Calculated properties

Q: What does r²SCAN+rVV10 give for Ca3Y2ScTe6 (C2/m, no. 12)?
A: The occupied Te 5p band center relative to the Fermi level is -4.26 eV.

Task: estimate the DFT-r2SCAN result for TiSiAs (P4/nmm, no. 129).
Answer: occupied As 4p band center relative to the Fermi level -2.95 eV

Q: What does r²SCAN+rVV10 give for Ba4U3S10 (I4/mmm, no. 139)?
A: The occupied S 3p band center relative to the Fermi level is -3.54 eV.

Task: estimate the DFT-r2SCAN result for Cu3SnS4 (P-43m, no. 215).
Answer: occupied S 3p band center relative to the Fermi level -3.89 eV